| crystal | symmetry | method | result |
|---|---|---|---|
| ZrCu₂Zn intermetallic | No. 216 | r2SCAN meta-GGA | spectral position of the reflectivity minimum 550 nm; reflectivity at the dip 38 % |
| Ba6As3N | R-3 | r²SCAN+rVV10 shifted to the HSE06 gap | ordinary index no at 589 nm (E ⊥ c) 3.10; refractive index along the c axis at 589 nm 3.08 |